First-principles data

BaNiScSe₃ (P1̄, No. 2) by r2SCAN+rVV10 -> spacing between the uppermost valence band and the next one of like spin 0.19 eV
Cs₂Pr₂NpSe₆ (C2/m, No. 12) by r2SCAN+rVV10 -> spacing between the uppermost valence band and the next one of like spin 0.02 eV
Na₃Y₃MnS₈ (R3̄m, No. 166) by DFT-r2SCAN -> spacing between the uppermost valence band and the next one of like spin 0.00 eV
Sr2LaCu2GaO7 (Ima2) by DFT-r2SCAN -> spacing between the uppermost valence band and the next one of like spin 0.00 eV